1. glassy InGaZnO4, O atom (bonded to 3 In and 1 Zn at 2.04 to 2.20 Å), defect-free quenched configuration #3: r²SCAN with semicore states (remark: such values missed their lab check; a learned potential made the glass) ¹⁷O quadrupolar coupling constant C_Q 1.68 MHz